First-principles data

## Sc2GaN3 (Immm), (010) surface, 6.7 Å film
WC results
remark: doubtful: it includes the strain energy of another functional's geometry
surface energy per unit area: 1.1 J m⁻²

## AlN2Y (R3m, no. 160), (11-20) surface plane, 6.8 Å thick film
DFT (PBE) results
surface energy per unit area: 0.8 J m⁻²